Q: What does HSE06 give for PtSiSn in R-3m?
A: The calculated band-gap energy is 0.00 eV.

Q: What does HSE06 give for C14H12N2O in P-1?
A: The calculated band-gap energy is 3.46 eV.

Q: What does HSE06 give for C14H9BrOS in P21?
A: The calculated band-gap energy is 4.08 eV.

Task: estimate the HSE06 result for FeMnNa2O4 in P2/m.
Answer: calculated band-gap energy 1.81 eV

Task: estimate the HSE06 result for Rb2PdWS4 in Fddd.
Answer: calculated band-gap energy 1.66 eV

Task: estimate the HSE06 result for Cs3(NH3)4F3 in I-43d.
Answer: calculated band-gap energy 6.68 eV

Q: What does HSE06 give for Y3RhGe3 in C2/m?
A: The calculated band-gap energy is 0.00 eV.

Q: What does HSE06 give for KY(CN2)2 in Pbcn?
A: The calculated band-gap energy is 5.11 eV.